First-principles data

MoN (space group Pm-3m), neutral interstitial C, 24-atom host supercell by HSE06 hybrid DFT → density of electronic states g(E) within roughly 0.4 eV on either side of the Fermi level 0.281 states/eV per atom
Ta3VFe4P4 (space group Pm) by DFT (PBEsol) → density of electronic states g(E) within roughly 0.4 eV on either side of the Fermi level 0.557 states/eV per atom, energy relative to the composition-weighted average of VFeP and TaFeP in their Pnma forms 4.263 meV per atom
AgAlY (space group P31m), neutral native Al interstitial, 54-atom host supercell by MVS → density of electronic states g(E) within roughly 0.4 eV on either side of the Fermi level 0.477 states/eV per atom
HfN2Nb (space group P-6m2), neutral N-site vacancy (next to 3 Hf and 3 Nb), 48-atom host supercell by HSE06 hybrid DFT → density of electronic states g(E) within roughly 0.4 eV on either side of the Fermi level 0.242 states/eV per atom
Al2LaSiZn (space group I4mm), Hf substitutional on La, substituted fraction x = 1/9 by HSE06 hybrid DFT → density of electronic states g(E) within roughly 0.4 eV on either side of the Fermi level 0.400 states/eV per atom
tetragonal Pt2Si by r2SCAN+SOC → density of electronic states g(E) within roughly 0.4 eV on either side of the Fermi level 0.267 states/eV per atom
PtNi6Ge (space group P-6m2), neutral H interstitial, 24-atom cell by HSE06 hybrid DFT (remark: doubtful: the cells may be in different spin or electronic states, so their differences needn't come from the stated change) → density of electronic states g(E) within roughly 0.4 eV on either side of the Fermi level 0.317 states/eV per atom, near-E_F spin polarization -25.13 %, total spin moment per cell 13.81 μ_B, maximum atom-resolved spin moment 0.853 μ_B
AgBa2In7 (space group C222), Mg substitutional on In (site 1 of 5), substituted fraction x = 1/21 by DFT (PBEsol) → density of electronic states g(E) within roughly 0.4 eV on either side of the Fermi level 0.389 states/eV per atom
Cu2In2Mg3 (space group P2/m) by DFT (PBEsol) → density of electronic states g(E) within roughly 0.4 eV on either side of the Fermi level 0.334 states/eV per atom
HgLaPd2Rh2 (space group Imm2) by HSE06 hybrid DFT → density of electronic states g(E) within roughly 0.4 eV on either side of the Fermi level 0.472 states/eV per atom
Cr2O8SrY (space group I-4m2) by r2SCAN+rVV10 → density of electronic states g(E) within roughly 0.4 eV on either side of the Fermi level 0.363 states/eV per atom, near-E_F spin polarization 95.90 %, maximum atom-resolved spin moment 0.481 μ_B
Sn2Si6C7Ge (space group R3m), neutral C vacancy (site 6 of 7), 48-atom cell by r2SCAN meta-GGA → density of electronic states g(E) within roughly 0.4 eV on either side of the Fermi level 0.113 states/eV per atom
TaMoCuAl8 (space group Cm), neutral Al vacancy (next to 8 Al, 2 Cu and 2 Ta), 33-atom cell by r2SCAN+SOC → density of electronic states g(E) within roughly 0.4 eV on either side of the Fermi level 0.298 states/eV per atom
SrAu8Ag3 (space group Cm), Li substituting for Ag (next to 4 Ag and 12 Au), 11.1% Li by DFT (PBEsol) → density of electronic states g(E) within roughly 0.4 eV on either side of the Fermi level 0.240 states/eV per atom
Co2PSiY (space group I4mm), S substitutional on P, substituted fraction x = 1/5 by optB86b-vdW → density of electronic states g(E) within roughly 0.4 eV on either side of the Fermi level 0.649 states/eV per atom, near-E_F spin polarization 12.27 %, total spin moment per cell 3.619 μ_B, maximum atom-resolved spin moment 0.403 μ_B
AlGa3Zn3 (space group R-3), neutral Al-site vacancy, 28-atom host supercell by r2SCAN meta-GGA → density of electronic states g(E) within roughly 0.4 eV on either side of the Fermi level 0.291 states/eV per atom
TiHfTaSe6 (space group P3m1), neutral Se vacancy (site 4 of 6), 36-atom cell by r2SCAN+D3(BJ) → density of electronic states g(E) within roughly 0.4 eV on either side of the Fermi level 0.282 states/eV per atom
TaNbW2Co12 (space group P3m1), neutral Co vacancy (next to 8 Co, 2 Nb, 1 Ta and 1 W), 48-atom cell by r2SCAN meta-GGA (remark: doubtful: the cells may be in different spin or electronic states, so their differences needn't come from the stated change) → density of electronic states g(E) within roughly 0.4 eV on either side of the Fermi level 0.622 states/eV per atom, total spin moment per cell 16.05 μ_B
Ti6Ni7Al16 (space group Fm-3m), neutral Ni vacancy (site 1 of 2), 29-atom cell by HSE12 → density of electronic states g(E) within roughly 0.4 eV on either side of the Fermi level 0.302 states/eV per atom
Ga2Sc5Si (space group Fmmm) by MS0 → density of electronic states g(E) within roughly 0.4 eV on either side of the Fermi level 0.958 states/eV per atom
AlCo2Fe (space group Fm-3m), Ag substitutional on Co, x_Ag = 25% by DFT-LDA → density of electronic states g(E) within roughly 0.4 eV on either side of the Fermi level 0.866 states/eV per atom, near-E_F spin polarization -52.43 %, total spin moment per cell 8.831 μ_B, maximum atom-resolved spin moment 2.601 μ_B
Cu22Mg9Zn2Zr3 (space group P31m), dopants far apart by HISS → density of electronic states g(E) within roughly 0.4 eV on either side of the Fermi level 0.321 states/eV per atom
LaCeIr2Ga6 (space group Amm2) by r2SCAN meta-GGA (remark: doubtful) → density of electronic states g(E) within roughly 0.4 eV on either side of the Fermi level 1.062 states/eV per atom
C5MoTiZr3 (space group Cm), neutral C-site vacancy (site 3 of 5), 30-atom host supercell by HSE06 hybrid DFT → density of electronic states g(E) within roughly 0.4 eV on either side of the Fermi level 0.215 states/eV per atom